Simulation summary

Task: estimate the mBJ result for Tl2HgSnSe4 in I-42m.
Answer: calculated difference between the lowest direct gap and the fundamental band gap in mBJ 0.24 eV

Q: What does mBJ give for LiClF2 in C2?
A: The calculated difference between the lowest direct gap and the fundamental band gap in mBJ is 0.05 eV.

Q: What does mBJ give for Be3As2 in I-42d?
A: The calculated difference between the lowest direct gap and the fundamental band gap in mBJ is 0.00 eV.

Task: estimate the mBJ result for Sr2CuAsF2 in P6_3/mmc.
Answer: calculated difference between the lowest direct gap and the fundamental band gap in mBJ 0.30 eV